Calculated properties

| Compound | Symmetry | Functional | Result |
|---|---|---|---|
| AlGa3Ca | I4mm | HSE06 | electronic density of states near the Fermi level (within about 0.2 eV) 0.161 states/eV per atom |
| InScS2 | R3m | HSE06 | average volume per atom 23 Å3/atom |